compound	system	functional	d_min(N_ads-Co_surf) [angstrom]
atomic N adsorbed on bare Co(0001)	coverage 1.19 per nm²	RPBE	1.78